## 4H-SiC (P63mc), Cu on Si's site, 4H polytype, hexagonal (h) Si site, charge -2, 1 unpaired electron
DFT (PBEsol) results
remark: rough, as its electronic state depends on the k-points; sensitive to a small gap between the defect's levels
stretching force constant between Cu and C (the 3 nearest C): 5.6 eV/Å²
stretching force constant between Cu and C (the 4th nearest C): 5.3 eV/Å²